DFT results

LiMgLa2Ru2Si4 [C222, no. 21], -1.5% biaxial strain in the (001) plane; HSE06; calculated band gap: 0.00 eV
rock-salt barium oxide; r²SCAN; hole mass (harmonic mean over directions): 1.014 m_e